Within r2SCAN+rVV10, the band of the Si-O stretch of OH bonded to Si (mixed with the bend of OH bonded to Si; motion of the slab's own bonds; the higher in wavenumber of 2 such; one mode per cell) at the reacting site before the step O-H* + O-SiCl3* → (O)2SiCl2* + HCl (earlier: SiCl4 binds at O-H and loses Cl as HCl) on a-SiO₂ terminated by OH at an areal density of 4.1 nm⁻² (lateral cell size 1.5 nm²) (remark: one small patch, and a learned potential made the glass) is found to have a d_avg of the bonds involved in the stretching mode of 1.597 Å, a Cartesian harmonic force constant k coupling the two atoms along their bond of 31.9 eV/Å² and a portion of the band attributable to the stated motion of 40 %.